First-principles data

| Compound | Symmetry | Case | Theory | Result |
|---|---|---|---|---|
| Hf2TaCo9 | R-3m | +1.5% biaxial strain in the (0001) plane | r²SCAN | volume per atom 12.5 Å^3/atom |
| ScAlCl6 | - | sheet, +3% biaxial strain in its plane | GGA-PBEsol | EA 4.37 eV |